With WC, we obtain for ZrTa2TiB4 (Pmm2, No. 25) a density of electronic states g(E) within roughly 0.2 eV on either side of the Fermi level of 0.383 states/eV per atom. With DFT-LDA, we obtain for ordered Si0.5Ge0.125Sn0.375 (Pmm2, No. 25) (at 2 GPa) a density of electronic states g(E) within roughly 0.2 eV on either side of the Fermi level of 0.045 states/eV per atom.